Calculated properties

Crystal	Space group	Method	Remark	Formation energy [eV/atom]
Hf3ZrO8	P21	DFT (PBE)	doubtful: it includes the strain energy of another functional's geometry	-3.56
cubic ordered Zn0.75Cd0.25O	Pm-3m, #221	DFT (PBE)	-	-1.13
monoclinic Sr2Zr2Ir4Ga	C2/m, #12	PET-OMat-S (machine-learned potential)	-	-0.48
rhombohedral MoSn2S6	R-3, #148	DFT-LDA	-	-0.56